Simulation summary

At the DFT-PBEsol level, Co1 Ga1 Sn1 (Ima2) shows an E_form of -0.18 eV per atom.
At the DFT-PBEsol level, Pb3 Se4 Zn1 (Pm3̄m) shows an E_form of -0.40 eV per atom.
At the SevenNet-0 (machine-learned potential) level, Sr3STeSe (P2/m) shows an E_form of -1.96 eV per atom.
At the DFT-PBEsol level, Ca1 Pb2 Sn1 Te4 (P2/m) shows an E_form of -0.66 eV per atom.
According to r2SCAN+D3(BJ), Ca1 P1 S3 (C2/m) has an E_form of -1.26 eV per atom.
At the TM level, Zn4CuNiSe8 (F-43m) (remark: doubtful: it includes the strain energy of another functional's geometry) shows an E_form of -0.15 eV per atom.
At the DFT-PBEsol level, Nb3Mo2CrC2N4 (Cm) shows an E_form of -0.63 eV per atom.
At the DFT-r2SCAN level, Nb1 Ti2 Zn1 (I4/mmm) shows an E_form of -0.09 eV per atom.
According to OFR2, Au5 Y3 (P6̄2m) has an E_form of -0.85 eV per atom.
According to PET-OMat-S (machine-learned potential), Ti6Fe2CoIr3 (I4mm) has an E_form of -0.64 eV per atom.
According to PET-OMat-S+D3(BJ) (machine-learned potential), Pb1 Se1 Te1 Zn1 (P3m1) has an E_form of -0.25 eV per atom.
According to OFR2, TbB2 (P6/mmm) (remark: doubtful: it includes the strain energy of another functional's geometry) has an E_form of -0.59 eV per atom.
At the DFT-r2SCAN level, Ni2InSn3 (Pn-3m) shows an E_form of -0.17 eV per atom.
According to DFT-r2SCAN, Ca3 N4 O8 Ta4 Zn1 (P4̄2m) has an E_form of -2.39 eV per atom.
At the PET-OMAD-S (machine-learned potential) level, Ir1 Mg1 Zn1 (I4mm) shows an E_form of -0.27 eV per atom.
According to DFT-r2SCAN, Co6 Ga5 Hf1 (Cmmm) has an E_form of -0.26 eV per atom.
At the r2SCAN+D3(BJ) level, a sheet of TaMo3ReS10 (Cm) (1 layer) shows an E_form of -0.96 eV per atom.
According to DFT (LDA), a sheet of S1 Se3 Sn1 Zr1 (Pmn2₁) (1L) (remark: doubtful: it includes the strain energy of another functional's geometry) has an E_form of -0.84 eV per atom.
At the DFT-PBEsol level, Au1 Ba1 Ca1 Cl1 O2 (P2/m) shows an E_form of -2.12 eV per atom.
According to SevenNet-0 (machine-learned potential), Cu3 Ni2 Pt1 (P6̄m2) has an E_form of 0.00 eV per atom.
According to DFT-HSE06, Mg2 O8 Os1 Ru1 (P2) (remark: doubtful: it includes the strain energy of another functional's geometry) has an E_form of -1.45 eV per atom.
According to SevenNet-0 (machine-learned potential), Ga2 Pd1 Sc4 Zn1 (R3̄m) has an E_form of -0.66 eV per atom.
According to MS2, O1 Pb1 S1 (P2₁3) (remark: doubtful: it includes the strain energy of another functional's geometry) has an E_form of -0.35 eV per atom.
According to DFT-r2SCAN, Ge2 Sb2 Se5 (Cm) has an E_form of -0.19 eV per atom.